[PBEsol on HSE06 geometries] 4H-silicon carbide, (Be_Si–Be_Si) defect complex, 4H polytype, charge -1, spin 1/2, on the hexagonal site of Si and the hexagonal site of Si, about C1 symmetry, nucleus: Si with 4 C at 1.84 to 1.93 Å, 1.87 Å from the atom with the most spin (remark: the isotropic part lacks core polarization): isotropic hyperfine constant a(²⁹Si) = 14.1 MHz, axial spin-dipolar term b of the ²⁹Si A-tensor (A∥ = a_iso + 2b) = -0.62 MHz